According to WC, Eu<sub>2</sub>HFCl<sub>2</sub> (P-4m2) (superlattice, 1/1 stacking) has an effective mass of electrons of 0.70 m_e.
According to HSEsol, a 2D sheet of Po<sub>3</sub>Bi<sub>2</sub> (bilayer, 180° twist, Po above subsurface Po) has an ionization potential (IP) of 5.0 eV.